First-principles data

In experiments on MoS2 (P63/mmc), the formation enthalpy is -275.4 kJ/mol (298 K). According to r2SCAN+D3(BJ)-ATM, 3R-MoS₂ has a ΔEf of -1.1 eV per atom.